Simulation summary

formula; case; theory; remark; Ga 2p core-level binding energy shift relative to the Ga average in the defect-free film [eV]
a-InGaZnO4 (cooling rate 270 K/ps); "Ga atom (neighbours O at 1.83, 1.86, 1.87 and 1.88 Å; nearest metal Zn at 2.89 Å), defect-free, melt-quenched sample 4"; r²SCAN ΔSCF; "not checked against measurements; a learned potential made the glass"; 0.16